First-principles data

| crystal | theory | mean bond length between the Ru site and its 3 nearest neighbours [Å] |
|---|---|---|
| arsenopyrite-type RuSSb | DFT-r2SCAN | 2.358 |